ωB97M-V//ωB97X-D3(BJ) predicts that the gas-phase ion-pair formation e⁻ + HfCl(NMe2)3 → Hf(NMe2)3⁺ + Cl⁻ + e⁻ (remark: not checked against measurements) has a thermochemical threshold at 0 K of 7.38 eV.
ωB97M-V//ωB97X-D3(BJ) predicts that the gas-phase reaction e + GaH3(PH3) → GaH2(PH3) + H⁺ + 2e (remark: not checked against measurements) has a thermochemical threshold at 0 K of 16.89 eV.
ωB97M-V//ωB97X-D3(BJ) gives H⁻ production by DEA to gas-phase N2H2 with N2H as the neutral fragment (parent molecule: diazene) (remark: not checked against measurements) a thermochemical threshold at 0 K of 1.87 eV.
PBE0-D3(BJ)//ωB97X-D3(BJ) predicts that the gas-phase dissociative ionization e⁻ + WF6(PMe3) → WF6 + PMe3⁺ + 2 e⁻ (remark: not checked against measurements) has a thermochemical threshold at 0 K of 8.27 eV.
B2GP-PLYP-D3(BJ)//ωB97X-D3(BJ) gives the gas-phase dissociative ionization e⁻ + Ga(C5Me5)Me → Ga(C5Me5) + CH3⁺ + 2 e⁻ (remark: not checked against measurements) a thermochemical threshold at 0 K of 10.10 eV.
B2GP-PLYP-D3(BJ)//ωB97X-D3(BJ) predicts that the gas-phase ion-pair formation e⁻ + n-C6H14 → nBu⁺ (rearranged) + C2H5⁻ + e⁻ (parent molecule: hexane) (remark: not checked against measurements) has a thermochemical threshold at 0 K of 11.00 eV.
r²SCAN-D4//ωB97X-D3(BJ) gives the gas-phase ion-pair formation e⁻ + AlH(nBu) → Al(nBu)⁺ + H⁻ + e⁻ (remark: not checked against measurements) a thermochemical threshold at 0 K of 8.52 eV.
B2GP-PLYP-D3(BJ)//ωB97X-D3(BJ) gives the gas-phase ion-pair formation e⁻ + TeMeBr → TeBr⁻ + CH3⁺ + e⁻ (remark: not checked against measurements) a thermochemical threshold at 0 K of 9.62 eV.
PBE0-D3(BJ)//ωB97X-D3(BJ) gives the process e⁻ + Ga(CF3)2 → Ga(CF3)⁻ + CF3 (DEA, gas phase) (remark: not checked against measurements) a thermochemical threshold at 0 K of 0.45 eV.
r²SCAN-D4//ωB97X-D3(BJ) gives electron-impact ion-pair formation from gas-phase Mo(CO)(NO) yielding Mo(CO)⁺ and NO⁻ (remark: not checked against measurements; a ground state's spin is unsure) a thermochemical threshold at 0 K of 9.60 eV.
r²SCAN-D4//ωB97X-D3(BJ) predicts that the process e⁻ + InF3(CO) → InF3⁻ + CO (DEA, gas phase) (remark: not checked against measurements) has a thermochemical threshold at 0 K of -2.05 eV.
CCSD(T)//ωB97X-D3(BJ) predicts that the gas-phase dissociative electron attachment e⁻ + In(allyl)Me2 → In(allyl)Me + CH3⁻ (remark: not checked against measurements) has a thermochemical threshold at 0 K of 2.61 eV.
ωB97M-V//ωB97X-D3(BJ) predicts that the gas-phase ion-pair formation e⁻ + Sc(SiMe3)Cl2 → ScCl2⁻ + SiMe3⁺ + e⁻ (remark: not checked against measurements) has a thermochemical threshold at 0 K of 6.75 eV.
PBE0-D3(BJ)//ωB97X-D3(BJ) predicts that the gas-phase DEA process e⁻ + N(OH) → N + OH⁻ (remark: not checked against measurements) has a thermochemical threshold at 0 K of 1.69 eV.
PBE0-D3(BJ)//ωB97X-D3(BJ) predicts that F⁻ formation from CF3OCF=CF2 by gas-phase DEA with CF3OCFCF as the neutral co-product (parent molecule: perfluoro(methyl vinyl ether)) (remark: not checked against measurements) has a thermochemical threshold at 0 K of 2.16 eV.
r²SCAN-D4//ωB97X-D3(BJ) gives the gas-phase ion-pair formation e⁻ + Rh(iPr-amd)(CO) → Rh(iPr-amd)⁻ + CO⁺ + e⁻ (iPr-amd: N,N'-diisopropylacetamidinato) (remark: not checked against measurements; a ground state's spin is unsure) a thermochemical threshold at 0 K of 16.11 eV.